Calculated properties

- YSc4AlN6 (Pm): HSE theoretical smallest direct gap 1.161 eV